tetragonal La4O4ICl3 (space group P4mm, tetragonal); r²SCAN+rVV10; density of states effective mass for electrons 1.1 m_0; effective density of states for electrons at T = 300 K 2.9e+19 cm⁻³; energy separation to the next conduction band 0.33 eV; valence-band hole effective mass 1.4 m_0; mh* (DOS) 3.9 m_0; effective density of states at the valence band edge at 300 K 1.9e+20 cm⁻³
hexagonal AgYbSi (space group P-62m, hexagonal); r2SCAN; absorptive part of the interband relative permittivity at 3 eV 14; absorptive part of the interband relative permittivity at 5 eV 7.1
tetragonal Ag2Ba3 (space group I4/mmm, tetragonal); r²SCAN+rVV10; closest Ba–Ag contact distance 3.46 Å
Ba2PtAg (space group Amm2); r2SCAN; elastic tensor component C11 50.5 GPa; elastic tensor component C12 27.6 GPa; elastic tensor component C13 25.3 GPa; elastic tensor component C22 54.3 GPa; elastic tensor component C23 22.2 GPa; elastic tensor component C33 48.2 GPa
cubic Na6O5AsI (space group F-43m, cubic); r²SCAN+SOC; spin-splitting energy ΔE (VB) 22 meV; conduction-band spin splitting Δc 0.00 meV
rhombohedral Pt12PdNi6 (space group R-3, rhombohedral); r2SCAN; Fermi-level DOS projected onto Ni 3d orbitals (per eV per Ni atom) 1.39; Fermi-level DOS projected onto Pd 4d orbitals (per eV per Pd atom) 0.83; Fermi-level DOS projected onto Pt 5d orbitals (per eV per Pt atom) 0.87
orthorhombic ZrPt3Rb2S6 (space group Fmmm, orthorhombic); r2SCAN; cohesive energy Ec including the spin-orbit interaction 4.52 eV atom⁻¹
rhombohedral AuPt2B (space group R3m, rhombohedral); r2SCAN; σ_abs/V for a small spherical nanoparticle in water at λ = 400–700 nm 19 μm²/μm³; σ_abs/V for a small spherical nanoparticle in water at λ = 700–1350 nm 4.9 μm²/μm³
C14H9Cu2N5S2 (space group P21); r²SCAN+rVV10; calculated E_gap 1.30 eV
orthorhombic CuLa2Ge3 (space group Pmm2, orthorhombic); r2SCAN; closest Cu–Ge contact distance 2.37 Å; first-neighbor distance r(Ge–Ge) 2.49 Å; closest La–Ge contact distance 3.20 Å; closest La–Cu contact distance 3.24 Å
hexagonal Pb3AgZr5 (space group P6_3/mcm, hexagonal); r2SCAN; mean Bader basin volume V_Bader of Zr 17.6 Å^3; mean Bader basin volume V_Bader of Ag 22.5 Å^3; mean Bader basin volume V_Bader of Pb 30.5 Å^3
tetragonal Zn2Ni6C (space group P4/mmm, tetragonal); r2SCAN; net spin moment 0.00 μ_B/atom
tetragonal SnCrBiO6 (space group P4_2nm, tetragonal); r²SCAN+U; spacing between the uppermost valence band and the next one of like spin 0.00 eV
rhombohedral BiYO3 (space group R3c, rhombohedral); r2SCAN; elastic tensor component C11 111 GPa; elastic tensor component C12 54.8 GPa; elastic tensor component C13 14.7 GPa; elastic tensor component C33 70.5 GPa; elastic tensor component C44 27.2 GPa; elastic tensor component C14 13.1 GPa
hexagonal Sn4Co6B (space group P6_3/mmc, hexagonal); r2SCAN; Fermi-level DOS projected onto Co 3d orbitals (per eV per Co atom) 0.55; Fermi-level DOS projected onto Sn 5s orbitals (per eV per Sn atom) 0.017; Fermi-level DOS projected onto Sn 5p orbitals (per eV per Sn atom) 0.12; Fermi-level DOS projected onto B 2p orbitals (per eV per B atom) 0.055
CuIn5Te8 (space group P-42m); r²SCAN+rVV10 shifted to the HSE06 gap; calculated blueshift of the absorption onset from the bandgap 0.06 eV; optical absorption edge at 10 μm⁻¹ (direct transitions only) 2.07 eV; absorption coefficient at 589 nm from direct transitions 14 per μm; theoretical maximum power conversion efficiency of a 0.5 μm thick solar cell from direct absorption 29.9 %
orthorhombic UO8H7P3 (space group P2_12_12_1, orthorhombic); r2SCAN; B0 16 GPa
orthorhombic C4H4ClN3 (space group Cmce, orthorhombic); r²SCAN+rVV10; hole effective mass along [010] 1.9 m_0; hole effective mass along [001] 2.1 m_0; hole effective mass along a 50 m_0
monoclinic HfCr2Sr3O9 (space group C2, monoclinic); r²SCAN+U; elastic tensor component C11 332 GPa; elastic tensor component C12 104 GPa; elastic tensor component C13 109 GPa; elastic tensor component C22 317 GPa; elastic tensor component C23 105 GPa; elastic tensor component C33 315 GPa
orthorhombic AuMnK2S4 (space group Fddd, orthorhombic); HSE06; calculated E_gap 0.07 eV
tetragonal Al4RhNi15 (space group P4/mmm, tetragonal); r2SCAN; ρλ along the worst axis 20.2 ×10⁻¹⁶ Ω m²; transport spin polarization Pt 17 %
monoclinic C8H5F (space group P2_1, monoclinic); r²SCAN+rVV10; B/G 2.85; P-wave velocity VP 3.35 km/s; transverse elastic wave velocity vt 1.64 km/s; average sound velocity 1.84 km/s; Debye temperature θD 251 K; lower limit of lattice thermal conductivity 0.77 W/m·K
orthorhombic Cu2Pt5Ge (space group Pbam, orthorhombic); r2SCAN; mean net atomic charge of Pt from Bader analysis -0.35 e; mean net atomic charge of Cu from Bader analysis 0.46 e; mean net atomic charge of Ge from Bader analysis 0.84 e
monoclinic CoNdB5O10 (space group P2_1/c, monoclinic); r²SCAN+U; Curie–Weiss temperature excluding 4f moments 8.1 K